Simulation summary

| Crystal | Symmetry | Case | Functional | Remark | Highest phonon wavenumber at q = 0 (without LO–TO splitting) [cm-1] |
|---|---|---|---|---|---|
| rhombohedral ordered PbS<sub>0.5</sub>Se<sub>0.5</sub> | R-3m, No. 166 | +3% shear deformation between [1-100] and [0001] | PBE | without LO-TO splitting | 186 |